Computed values

PZT 50/50 (Pb₂ZrTiO₆) (P4/mmm) (in the Ba₂ZrTiO₆ lattice) was studied in DFT-PBEsol, where its lowest zone-center optical phonon frequency (negative if imaginary) equals -285.6 cm⁻¹.
Within r2SCAN+rVV10, ZrMoS4 (P-6m2) (-2.4% biaxial strain in the (0001) plane) is found to have a lowest zone-center optical phonon frequency (negative if imaginary) of 25.08 cm⁻¹.
zinc-blende GaAs (F-43m) (+1.5% shear strain between [110] and [001]) was studied in PBE+D3, where its lowest zone-center optical phonon frequency (negative if imaginary) equals 261.3 cm⁻¹.
Sc₂ZnPb (P4/mmm) was studied in PET-OMat-S (machine-learned potential), where its lowest zone-center optical phonon frequency (negative if imaginary) equals 79.38 cm⁻¹.
Within PET-OMat-S (machine-learned potential), CdHgSTe (P3m1) (under biaxial strain of +2% in the (0001) plane) is found to have a lowest zone-center optical phonon frequency (negative if imaginary) of 20.57 cm⁻¹.
Within DFT-PBEsol, zinc blende SiGe ([110]–[001] shear strain: +2.25%) is found to have a lowest zone-center optical phonon frequency (negative if imaginary) of 402.3 cm⁻¹.
tantalum pentoxide (Ta₂O₅) (C2/m) was studied in DFT-PBEsol (remark: doubtful: it relaxed to a cell whose proportions differ from the given one's by over 8%), where its lowest zone-center optical phonon frequency (negative if imaginary) equals 92.45 cm⁻¹.
A free-standing 2D crystal of cadmium iodide (CdI₂) (+2.25% equibiaxial in-plane strain) was studied in SCAN, where its lowest zone-center optical phonon frequency (negative if imaginary) equals 53.25 cm⁻¹.
AgInAsCl (P3m1) (under biaxial strain of +2% in the (0001) plane) was studied in DFT (LDA), where its lowest zone-center optical phonon frequency (negative if imaginary) equals 26.44 cm⁻¹.
SnGeO₄ (Cmmm) (uniaxially strained by +1.5% along [010]) was studied in rigid-ion Morse (force field), where its lowest zone-center optical phonon frequency (negative if imaginary) equals 158.0 cm⁻¹.
Within DFT-r2SCAN, ThRu₂Ge₂ (I4/mmm) (uniaxially strained by +0.8% along [110]) is found to have a lowest zone-center optical phonon frequency (negative if imaginary) of 87.60 cm⁻¹.
Within Stillinger-Weber (force field), CdZnSe₂ (R3m) is found to have a lowest zone-center optical phonon frequency (negative if imaginary) of 73.69 cm⁻¹.
MgZnO₂ (Pmc2₁) (uniaxially strained by +2% along [100]) was studied in DFT-PBEsol, where its lowest zone-center optical phonon frequency (negative if imaginary) equals 99.49 cm⁻¹.
Co₂HfSi₂ (I4/mmm) (uniaxially strained by +2.4% along [001]) was studied in PET-OMAD-S (machine-learned potential), where its lowest zone-center optical phonon frequency (negative if imaginary) equals 134.9 cm⁻¹.
TiTaAl₂ (P2/m) was studied in PET-OMat-S (machine-learned potential), where its lowest zone-center optical phonon frequency (negative if imaginary) equals 109.9 cm⁻¹.
Within DFT-PBE, NiSi2 (Fm-3m) (+3% biaxial strain in the (001) plane, other dimensions held) is found to have a lowest zone-center optical phonon frequency (negative if imaginary) of 259.9 cm⁻¹.
Sn₄SSeTe₂ (Pm) was studied in PET-OMAD-S (machine-learned potential), where its lowest zone-center optical phonon frequency (negative if imaginary) equals 33.58 cm⁻¹.
Within Stillinger-Weber (force field), HgZnTe₂ (R3m) (under biaxial strain of +2.4% in the (112̄0) plane) is found to have a lowest zone-center optical phonon frequency (negative if imaginary) of 46.22 cm⁻¹.
Within PET-OMat-S (machine-learned potential), Sn₃Ge₃N₈ (R3) is found to have a lowest zone-center optical phonon frequency (negative if imaginary) of 91.12 cm⁻¹.
HfZr₆TiN₈ (P2/m) was studied in SevenNet-l3i5 (machine-learned potential), where its lowest zone-center optical phonon frequency (negative if imaginary) equals 98.08 cm⁻¹.
MgZn₃S₄ (P3m1) (under biaxial strain of +0.75% in the (0001) plane) was studied in r2SCAN+D3(BJ), where its lowest zone-center optical phonon frequency (negative if imaginary) equals 53.51 cm⁻¹.
rock salt lanthanum antimonide (Fm3̄m) (ε_biax = +2% in the (001) plane, all other strains zero) was studied in PET-OMat-S (machine-learned potential), where its lowest zone-center optical phonon frequency (negative if imaginary) equals 90.93 cm⁻¹.
Within DFT-PBEsol, a free-standing 2D crystal of niobium dioxide (NbO₂) (-0.8% uniaxial strain along the shortest lattice vector) is found to have a lowest zone-center optical phonon frequency (negative if imaginary) of 285.5 cm⁻¹.
In₄PAs₃ (P4̄3m) (under uniaxial strain of +1.6% in the [111] direction, other dimensions fixed) was studied in PET-OMAD-S (machine-learned potential), where its lowest zone-center optical phonon frequency (negative if imaginary) equals 53.23 cm⁻¹.